Simulation summary

| Compound | Case | Method | Remark | Initial-state Zr 3d binding-energy shift from the perfect crystal (one atom 1.9 Å from the defect's centre) [eV] | Initial-state Zr 3d binding-energy shift from the perfect crystal (one atom 2.3 Å from the defect's centre) [eV] | Initial-state Zr 3d binding-energy shift from the perfect crystal (one atom 2.6 Å from the defect's centre) [eV] | Initial-state Zr 3d binding-energy shift from the perfect crystal (one atom 3.4 Å from the defect's centre) [eV] | Initial-state Zr 3d binding-energy shift from the perfect crystal (one atom 3.8 Å from the defect's centre) [eV] | Initial-state Zr 3d binding-energy shift from the perfect crystal (one atom 4.4 Å from the defect's centre) [eV] |
|---|---|---|---|---|---|---|---|---|---|
| baddeleyite (ZrO2) | C–Cl defect pair (C_O–Cl_O), charge state +3, at the O site coordinated by 3 Zr at 2.05–2.16 Å | r²SCAN | such values missed their lab check, which had only other elements | 0.55 | 0.78 | 0.28 | 0.75 | 0.30 | 0.58 |